First-principles data

[PBE] orthorhombic SrCdPCl (space group Pmm2, No. 25): bulk modulus B_0 = 33 GPa